Simulation summary

Formula  Case  Method  Remark  C_Q (e²qQ/h) of ¹¹⁵In [MHz]
low-density amorphous InGaZnO4 (5.53 g/cm³)  In atom (bonded to 5 O; 3.08 Å from the defect) at an O vacancy (charge +2; the missing O was bonded to 3 In and 1 Ga; nearest metals Ga at 2.1 Å, In at 2.4 Å, In at 2.4 Å, In at 2.6 Å and In at 3.1 Å)  LAK on r2SCAN geometries  such values missed their lab check, which had only other elements; a learned potential made the glass  -213